Simulation summary

isolated slab with 6 metal-atom layers built from bulk ferroelectric Pca21 Hf0.5Zr0.5O2 in the (001) orientation, polar along c, alternating Hf/Zr cation planes, 26 Å² surface cell with 3 H2O added per face, faces named after the polarization direction as cut; r²SCAN+rVV10 (remark: not checked against measurements; the film left that phase as it relaxed, and what it became depends on the search); ECoN in cation layer 1 (numbered from the positive face of the polarization): 6.7; ECoN in cation layer 6 (numbered from the positive face of the polarization): 6.8
bare Rh(111), band of the skeletal bend at CH bonded to two C and Co (mixed with the antisymmetric Co-C stretch of CH bonded to two C and Co; 2 modes per cell) at the reacting site after the step CoCp(CO)2 → Co(C5H5)(CO)* + CO*, 1.0 nm² cell; r²SCAN+rVV10 (remark: not checked against measurements; the product may have lower forms); IR intensity per cell with the field normal to the surface: 0.6 km/mol
Al2O3 on In3GaZn2O8 (both amorphous), Zn atom (bonded to 3 O at 1.92 to 2.06 Å, 1 Zn at 2.44 Å and 1 In at 2.95 Å; 1.5 Å from the defect's centre; 5.4 Å into the amorphous In3GaZn2O8 from the interface) at an O vacancy (charge 0; 5.2 Å into the amorphous In3GaZn2O8 from the interface) in a stack; HSE06 (remark: one small model of the interface); ground-state Zn partial charge from intrinsic atomic orbitals: 1.27 e
a Mo vacancy near the interface of amorphous HfO2 on monolayer MoS2, 3.1 Å into the monolayer MoS2 from interface 2, at a site bonded to 6 S, Fermi level at the VBM of monolayer MoS2, against bcc Mo; HISS (remark: one site in one model; not converged with the cell's size; a broken-symmetry spin state; a hybrid's energy for a metal is a doubtful reference; not checked against measurements); formation energy of the +4 charge state: 4.81 eV; formation energy of the +3 charge state: 5.11 eV; formation energy of the +2 charge state: 5.80 eV
amorphous Ga-Zn-O with Ga:Zn = 1:2, O atom (bonded to 1 Ga and 3 Zn; 3.10 Å from the defect) at an O vacancy holding one H (charge +1; as H on metal; the missing O was bonded to 1 Ga and 3 Zn; nearest metals Ga at 1.9 Å, Zn at 2.0 Å, Zn at 2.5 Å, Zn at 2.6 Å and Zn at 3.5 Å); r²SCAN (remark: such values missed their lab check; a learned potential made the glass); nuclear quadrupole coupling constant C_Q of ¹⁷O: -2.89 MHz; quadrupolar asymmetry parameter ηQ: 0.57
wurtzite AlN in P63mc, interstitial N next to interstitial N, charge -2, Cs symmetry, local vibrational mode: the highest of 2; RPBE at r²SCAN's lattice; mode frequency (harmonic): 1023 cm^-1
acac adsorbed on Al-terminated NiAl(100), acac: acetylacetonate; rev-vdW-DF2; Bader charge on the adsorbate (net): -3.79 e; Δφ on adsorption at 1.0 nm² per adsorbate: -0.16 eV; largest harmonic frequency of the adsorbed species: 2998 cm^-1
Si0.5Ge0.5(100)-(2×1), with one Cl on each dimer atom, N atom (in C8H24HfN4; bonded to 2 C and Hf, and to Si of the surface) of reacted Hf(NMe2)4 (turned into C8H24ClHfN4 (with Cl from the slab, on Si)), coverage 0.82 per nm²; PBEsol ΔSCF on r²SCAN+rVV10 geometries (remark: its lab check passed, but had no case like this; one random arrangement of the alloy; other products may be lower); binding energy Eb of the nitrogen 1s level with respect to the vacuum level of the surface without adsorbates (calibrated to one measured line): 404.48 eV
amorphous Ga-Zn-O with Ga:Zn = 1:5, O atom (bonded to 4 Zn; 3.16 Å from the defect) at an O vacancy holding one H (charge +1; as H on metal; the missing O was bonded to 5 Zn; nearest metals Zn at 2.1 Å, Zn at 2.1 Å, Zn at 2.4 Å, Zn at 2.4 Å and Zn at 2.8 Å); r²SCAN (remark: such values missed their lab check; a learned potential made the glass); nuclear quadrupole coupling constant C_Q of ¹⁷O: -1.54 MHz; quadrupolar asymmetry parameter ηQ: 0.26
OH-terminated SiO2(101) (α-cristobalite, single silanols, 4.9 OH nm⁻²), etch step (*O)3SiF + HF(g) → (*O)2SiF2 + *OH (HF breaking the Si-O back bond; biaxially strained by -2%), lateral cell size: 1.57 nm²; RPBE//r²SCAN+rVV10 (remark: r2SCAN+rVV10 missed its lab check on barriers; a lower path may exist); reaction barrier measured from the adsorbed initial state: 1.72 eV; TS energy relative to isolated reactants: 1.35 eV; reverse barrier: 0.80 eV
monoclinic hafnium(IV) oxide in P21/c, no. 14, Pd_Hf, charge -1, spin 1/2, about C1 symmetry, nucleus: O with 3 Hf at 2.14 to 2.25 Å and 1 Pd at 2.16 Å, 2.16 Å from the atom with the most spin; r²SCAN on HSE06 geometries; e²qQ/h for ¹⁷O: -3.25 MHz; net spin within the atom's Voronoi cell: 0.014 electrons
HfO2 on InGa3Zn2O8 (both amorphous), Hf atom (bonded to 6 O at 2.04 to 2.21 Å; 4.6 Å from the defect's centre; 0.1 Å into the amorphous InGa3Zn2O8 from the interface) at an O vacancy with added N (charge +5; 0.3 Å into the amorphous InGa3Zn2O8 from the interface) in a stack; r²SCAN ΔSCF on HSE06 geometries (remark: atoms' shifts narrowly missed their lab check; one small model of the interface; includes a wider rearrangement of the stack; atoms move off their sites; the frozen core made Hf's shifts 21% too large in test molecules); defect-induced shift in the Hf 4f binding energy of the same atom: 1.07 eV
amorphous In-Ga-O with In:Ga = 1:2, O atom (bonded to 3 Ga; 3.36 Å from the defect) at interstitial H (charge -1; as H on metal; nearest metals Ga at 1.7 Å, Ga at 1.9 Å, In at 3.3 Å, Ga at 3.4 Å and Ga at 3.4 Å); r²SCAN (remark: such values missed their lab check; a learned potential made the glass; usually not the lowest form at this charge); nuclear quadrupole coupling constant C_Q of ¹⁷O: 6.79 MHz; quadrupolar asymmetry parameter ηQ: 0.25
c-boron nitride, V_N–O_N complex, charge +1, spin 1/2, about Cs symmetry, nucleus: B with 4 N at 1.55 to 1.57 Å, 2.61 Å from the atom with the most spin, mean of 2 alike; HSE06 (remark: this charge is never the stable one; in a test radical the isotropic part was over 25% off the all-electron value); smallest-magnitude principal value of the ¹¹B hyperfine tensor: 4.75 MHz; ¹¹B principal hyperfine component A2 (intermediate in magnitude): 5.10 MHz; principal ¹¹B hyperfine coupling constant with the largest absolute value: 6.93 MHz; core-polarization correction to the ¹¹B Fermi-contact hyperfine coupling: -0.07 MHz
amorphous In-Ga-Zn-O (In:Ga:Zn = 2:1:1), O atom (bonded to 2 In and 1 Ga; 3.60 Å from the defect) at an O vacancy holding one H (charge -1; as H on metal; the missing O was bonded to 1 In, 1 Ga and 1 Zn; nearest metals Ga at 1.5 Å, In at 1.8 Å, Zn at 2.1 Å, In at 3.6 Å and In at 3.6 Å); HSE06 on r²SCAN geometries (remark: such values missed their lab check; a learned potential made the glass; it may ionize in a larger cell; metals trap two of the electrons, and in HSE06 such forms are almost never as stable as charge +1); nuclear quadrupole coupling constant C_Q of ¹⁷O: 5.23 MHz
bilayer of boron phosphide on MoSSe (S-Mo-Se from the bottom) in AbA Ab stacking, stacking sequence read from the bottom up, capital letters denote anions, lattice-matched by strain; HSE06-D3(BJ) on r²SCAN+rVV10 geometries (remark: not checked against measurements); electrostatic potential jump from the vacuum below to the vacuum above: 860.6 mV